CCH2CHCCCH2CHC adsorbed on Ir(111)
functional: optB88-vdW//rev-vdW-DF2
remark: the same calculation in rev-vdW-DF2 missed its lab check
formation energy w.r.t. CH4(g) + H2(g): 7.23 eV

MoCl2 adsorbed on the Mo(111) surface
functional: RPBE//rev-vdW-DF2
remark: the same calculation in rev-vdW-DF2 missed its lab check; some starts fell apart, so it may be short-lived
formation energy E_f with respect to solid molybdenum and gaseous HCl and H2: -3.51 eV

near-interface H interstitial in SiO2/Si(111), 1.2 Å into the amorphous SiO2 from interface 2, bonded to 1 O at charge +1, bonded to 1 Si at charge -1, Fermi level at the VBM of Si, against H2 molecules
functional: HISS
remark: one site in one model; not checked against measurements
defect formation energy E_f for q = +1: 0.50 eV
defect formation energy E_f for q = -1: 2.40 eV

W((CH3)3CN)2 adsorbed on Si-terminated tetragonal WSi2(112)
functional: RPBE//rev-vdW-DF2
remark: the same calculation in rev-vdW-DF2 missed its lab check
formation energy (reference phases: W(s), CH4(g), NH3(g), H2(g)): 7.16 eV

F on O's site in amorphous In-Ga-Zn oxide (In:Ga:Zn = 2:1:3), mean over sites, Fermi level at the conduction band minimum, against ½F2 and ½O2
functional: HSE06 (relaxed in HSE06)
remark: a learned potential made the glass; not checked against measurements
E^f (q = +1): -1.16 eV

MeCp adsorbed on Al/Sc-terminated Al3Sc(111)
functional: RPBE//rev-vdW-DF2
remark: the same calculation in rev-vdW-DF2 missed its lab check
formation energy w.r.t. CH4(g) + H2(g): 6.64 eV

F occupying the oxygen site in amorphous 2:2:1 In-Ga-Zn oxide, original O coordination: 1 Ga at 1.93 Å, 2 In at 2.09 and 2.15 Å, 1 Zn at 2.15 Å, electron chemical potential at the CBM, referred to half a molecule each of F2 and O2
functional: HSE06 (relaxed in HSE06)
remark: a learned potential made the glass; not checked against measurements; one site in one model
E^f (q = +1): -0.93 eV

CH2CC adsorbed on Al-terminated RuAl(100) precovered with 1.9 tmm per nm², 1.07 nm² cell, tmm: trimethylenemethane
functional: optB88-vdW//rev-vdW-DF2
remark: the same calculation in rev-vdW-DF2 missed its lab check on clean surfaces
formation energy w.r.t. CH4(g) + H2(g): 4.10 eV
adsorption energy penalty vs. the clean surface (positive = weaker binding): -0.02 eV

amorphous Ga2O3 containing one interstitial N2 molecule, site next to a void, relaxing at q = 0 to an N2 molecule with no N–metal bonds, Fermi level at the CBM, referenced to gas-phase N2
functional: HISS
remark: a learned potential made the glass; not checked against measurements; without dispersion; one site in one model
E^f (q = 0): 1.57 eV

Cl occupying the oxygen site in amorphous 4:2:3 In-Ga-Zn oxide, O site originally coordinated by Zn (2.08 Å) and three In (2.11, 2.18, 2.21 Å), EF at the CBM, referenced to ½Cl2 and ½O2
functional: DFT-HSE06
remark: a learned potential made the glass; not checked against measurements; one site in one model
E^f (q = +1): 2.30 eV
E^f (q = -1): 4.07 eV

SiH2SiH2 adsorbed on Si-terminated HfSi(210) (axes b < c < a)
functional: optB88-vdW//rev-vdW-DF2
remark: the same calculation in rev-vdW-DF2 missed its lab check
formation energy w.r.t. SiH4(g) + H2(g): -1.48 eV

SiH2Cl on CsCl-type RuSi(110) terminated by both Ru and Si
functional: RPBE//rev-vdW-DF2
remark: the same calculation in rev-vdW-DF2 missed its lab check
ΔEf (vs. SiH4(g), HCl(g), H2(g)): -1.51 eV

COOH adsorbed on the (0001) face of ruthenium with an existing adlayer of 1.9 EtCp/nm², 1.59 nm² surface supercell
functional: r2SCAN+rVV10//rev-vdW-DF2
remark: the same calculation in rev-vdW-DF2 missed its lab check on clean surfaces
ΔEf (vs. H2O(g), CH4(g), H2(g)): 1.09 eV

O vacancy in the vicinity of the a-InGa3Zn2O8/a-HfO2 interface, interface 2, depth 5.0 Å into a-InGa3Zn2O8, CN(Ga) = 2, CN(In) = 1, Fermi energy at the a-InGa3Zn2O8 VBM, molecular O2 as reference
functional: HISS
remark: one site in one model; not checked against measurements
defect formation energy E_f for q = 0: 4.20 eV

CHNC(CH3)NC adsorbed on the Rh(111) surface
functional: rev-vdW-DF2
remark: this method missed its lab check
ΔEf (vs. CH4(g), NH3(g), H2(g)): 4.44 eV

SiCl2I on the Si-terminated (111) surface of NiSi2
functional: r2SCAN+rVV10//rev-vdW-DF2
remark: the same calculation in rev-vdW-DF2 missed its lab check
formation energy (gas-phase reference states: HCl, SiH4, HI, H2): -3.47 eV